Na2Sn3Te6 (C2/m) / r2SCAN+rVV10 / 5s-projected electron count per Sn site in the occupied bands 1.6 / mean energy of the filled tin 5s states measured from the Fermi level -7.10 eV / 5p-projected electron count per Sn site in the occupied bands 2.1 / 5s-projected electron count per Te site in the occupied bands 1.8 / mean energy of the filled tellurium 5s states measured from the Fermi level -11.07 eV / 5p-projected electron count per Te site in the occupied bands 4.5
KCo2SbCl8 (R-3) / r2SCAN+U+rVV10 / 3p-projected electron count per K site in the occupied bands 6.0 / VBM-referenced center of mass of the occupied K 3p partial DOS -12.31 eV / 3d-projected electron count per Co site in the occupied bands 7.2 / VBM-referenced center of mass of the occupied Co 3d partial DOS -3.17 eV / 5s-projected electron count per Sb site in the occupied bands 2.0 / VBM-referenced center of mass of the occupied Sb 5s partial DOS -7.24 eV
monoclinic Ba6Zn2P (P21/c) / r²SCAN / 5p-projected electron count per Ba site in the occupied bands 6.0 / mean energy of the filled barium 5p states measured from the Fermi level -14.48 eV / 3d-projected electron count per Zn site in the occupied bands 10 / mean energy of the filled zinc 3d states measured from the Fermi level -7.26 eV / 3p-projected electron count per P site in the occupied bands 5.0 / mean energy of the filled phosphorus 3p states measured from the Fermi level -2.09 eV
monoclinic CsLiCeBr5 (C2/c) / r2SCAN+U / 5p-projected electron count per Cs site in the occupied bands 6.0 / VBM-referenced center of mass of the occupied Cs 5p partial DOS -7.51 eV / 5d-projected electron count per Ce site in the occupied bands 1.6 / 4f-projected electron count per Ce site in the occupied bands 1.2 / VBM-referenced center of mass of the occupied Ce 4f partial DOS -0.13 eV / 4p-projected electron count per Br site in the occupied bands 5.5
monoclinic Na3LiTh2Se6 (C2/m) / r2SCAN+rVV10 / 6d-projected electron count per Th site in the occupied bands 2.3 / 5f-projected electron count per Th site in the occupied bands 0.6 / VBM-referenced center of mass of the occupied Th 5f partial DOS -0.69 eV / 4p-projected electron count per Se site in the occupied bands 4.8 / VBM-referenced center of mass of the occupied Se 4p partial DOS -1.18 eV
orthorhombic K2BaSnSb2 (Pmc21) / r2SCAN+rVV10 / 5p-projected electron count per Sn site in the occupied bands 2.7 / 5s-projected electron count per Sb site in the occupied bands 1.7 / VBM-referenced center of mass of the occupied Sb 5s partial DOS -8.68 eV / 5p-projected electron count per Sb site in the occupied bands 4.3 / VBM-referenced center of mass of the occupied Sb 5p partial DOS -1.72 eV
La2NiAu3Ge4 (P-4m2) / r²SCAN / 5d-projected electron count per Au site in the occupied bands 9.5 / mean energy of the filled gold 5d states measured from the Fermi level -5.57 eV / 4s-projected electron count per Ge site in the occupied bands 1.5 / mean energy of the filled germanium 4s states measured from the Fermi level -8.73 eV / 4p-projected electron count per Ge site in the occupied bands 3.0 / mean energy of the filled germanium 4p states measured from the Fermi level -3.44 eV
hexagonal Bi2Cu2Al2S3Cl8 (P63/m) / r2SCAN+rVV10 / 3p-projected electron count per S site in the occupied bands 4.7 / VBM-referenced center of mass of the occupied S 3p partial DOS -4.03 eV / 3p-projected electron count per Cl site in the occupied bands 5.5 / VBM-referenced center of mass of the occupied Cl 3p partial DOS -3.99 eV
trigonal LaCrIrO6 (P-31c) / r2SCAN+U / 5d-projected electron count per La site in the occupied bands 1.0 / VBM-referenced center of mass of the occupied La 5d partial DOS -3.95 eV / 4f-projected electron count per La site in the occupied bands 0.2 / VBM-referenced center of mass of the occupied La 4f partial DOS -2.67 eV / 3d-projected electron count per Cr site in the occupied bands 4.0 / VBM-referenced center of mass of the occupied Cr 3d partial DOS -2.48 eV
rhombohedral Mn3PtTe8 (R-3m) / r2SCAN+rVV10 / 3d-projected electron count per Mn site in the occupied bands 5.5 / mean energy of the filled manganese 3d states measured from the Fermi level -3.45 eV / 5d-projected electron count per Pt site in the occupied bands 8.9 / mean energy of the filled platinum 5d states measured from the Fermi level -4.23 eV / 5s-projected electron count per Te site in the occupied bands 1.9 / mean energy of the filled tellurium 5s states measured from the Fermi level -11.44 eV
monoclinic V2RuRh3 (P2/m) / r²SCAN / 3d-projected electron count per V site in the occupied bands 3.8 / mean energy of the filled vanadium 3d states measured from the Fermi level -1.99 eV / 4d-projected electron count per Ru site in the occupied bands 7.2 / mean energy of the filled ruthenium 4d states measured from the Fermi level -3.00 eV / 4d-projected electron count per Rh site in the occupied bands 8.2 / mean energy of the filled rhodium 4d states measured from the Fermi level -3.21 eV
monoclinic Rb3TlTh2S6 (C2/m) / r2SCAN+rVV10 / 4p-projected electron count per Rb site in the occupied bands 6.0 / VBM-referenced center of mass of the occupied Rb 4p partial DOS -10.83 eV / 6s-projected electron count per Tl site in the occupied bands 1.9 / VBM-referenced center of mass of the occupied Tl 6s partial DOS -3.80 eV / 6p-projected electron count per Tl site in the occupied bands 1.0 / 6d-projected electron count per Th site in the occupied bands 2.2
trigonal Cs3Ta5O14 (P31m) / r²SCAN / 5p-projected electron count per Cs site in the occupied bands 6.0 / VBM-referenced center of mass of the occupied Cs 5p partial DOS -5.46 eV / 5d-projected electron count per Ta site in the occupied bands 2.5 / VBM-referenced center of mass of the occupied Ta 5d partial DOS -2.71 eV / 2p-projected electron count per O site in the occupied bands 4.9 / VBM-referenced center of mass of the occupied O 2p partial DOS -1.58 eV
tetragonal YCo2Zn9 (I41/amd) / r²SCAN / 4d-projected electron count per Y site in the occupied bands 2.8 / mean energy of the filled yttrium 4d states measured from the Fermi level -2.14 eV / 3d-projected electron count per Co site in the occupied bands 8.0 / mean energy of the filled cobalt 3d states measured from the Fermi level -2.17 eV / 3d-projected electron count per Zn site in the occupied bands 10 / mean energy of the filled zinc 3d states measured from the Fermi level -7.57 eV
hexagonal Zr6PtAl2 (P-62m) / r²SCAN / 4d-projected electron count per Zr site in the occupied bands 3.0 / mean energy of the filled zirconium 4d states measured from the Fermi level -1.49 eV / 5d-projected electron count per Pt site in the occupied bands 8.8 / mean energy of the filled platinum 5d states measured from the Fermi level -4.39 eV / 3p-projected electron count per Al site in the occupied bands 2.4 / mean energy of the filled aluminum 3p states measured from the Fermi level -1.92 eV
monoclinic MgZnSi2O6 (C2/c) / r²SCAN / 3d-projected electron count per Zn site in the occupied bands 9.9 / VBM-referenced center of mass of the occupied Zn 3d partial DOS -3.97 eV / 3p-projected electron count per Si site in the occupied bands 0.9 / VBM-referenced center of mass of the occupied Si 3p partial DOS -4.36 eV / 2p-projected electron count per O site in the occupied bands 5.3 / VBM-referenced center of mass of the occupied O 2p partial DOS -2.59 eV